DFT results

LaYSe4 [C2/m]
functional: r²SCAN
remark: doubtful: the cell and its end members may not have kept one structure
LaSe2–YSe2 mixing energy (C2/m endmembers as reference): 11.43 meV atom⁻¹